Calculations on orthorhombic LaScPt2Zn in F222 with OFR2 yield an average DOS within approximately ±0.4 eV of the Fermi level of 0.681 states/eV per atom.

With DFT-r2SCAN, we obtain for orthorhombic CdHgSSe in Pmm2 a crystal density of 6.424 g cm⁻³, a mean nearest-neighbor separation of 2.585 angstrom, a cell parameter a of 4.268 angstrom, a unit cell dimension b of 4.272 angstrom, a unit-cell parameter c of 6.011 angstrom and an average Hg-site bond length (4 nearest neighbors) of 2.623 angstrom.

With DFT-r2SCAN, we obtain for tetragonal NbSi4C5 in I-4m2 an incompressibility of 215 GPa.

With DFT-r2SCAN, we obtain for monoclinic Ba3Cd2Sb4 in C2/m a highest zone-center phonon frequency of the computed cell of 176.6 cm⁻¹.

Calculations on orthorhombic Fe6In5Pb in Immm with DFT-PBEsol yield an incompressibility of 114 GPa.

Calculations on hexagonal Ca4Nb2Se9 in P63/m with MACE-MPA-0 (machine-learned potential) yield a ΔE_f of -1.3 eV/atom.

With SG4, we obtain for triclinic CdAl2SeTe3 in P1 a calculated E_g of 1.7 eV.

Calculations on CsCl-type RhIn with DFT-PBEsol (remark: without LO-TO splitting) yield a highest phonon wavenumber at q = 0 (without LO–TO splitting) of 179 cm⁻¹.

With DFT (LDA), we obtain for monoclinic TiTaAl2 in P2/m (remark: doubtful: it includes the strain energy of another functional's geometry) a ΔE_f of -0.1 eV/atom.

Calculations on tetragonal SrAlAgSn2 in I-4m2 with r²SCAN+D3(BJ) yield an atomic volume of 25 A^3/atom.

With vdW-DF-C09, we obtain for Si2S in Cmcm (at 2 GPa) (remark: without LO-TO splitting) a highest phonon wavenumber at q = 0 (without LO–TO splitting) of 559 cm⁻¹.

Calculations on trigonal IrAg2CuAl4 in P3m1 with SevenNet-0 (machine-learned potential) (remark: without LO-TO splitting) yield a highest phonon wavenumber at q = 0 (without LO–TO splitting) of 332 cm⁻¹.

With DFT (LDA), we obtain for monoclinic In2TiH6 in C2/m an average DOS within approximately ±0.2 eV of the Fermi level of 0.307 states/eV per atom.

Calculations on trigonal Zn3SeTe2 in P3m1 with mBJ yield a directionally averaged hole effective mass (harmonic mean) of 0.336 m0.

Calculations on triclinic BaCu2TiS3Se in P1 with DFT-PBEsol yield an atomic volume of 23 A^3/atom.

Calculations on cubic HfPtNiZn in F-43m with HSE12+SOC yield an average DOS within approximately ±0.2 eV of the Fermi level of 0.412 states/eV per atom and a mean carrier speed at the Fermi energy of 6.707 10⁵ m/s.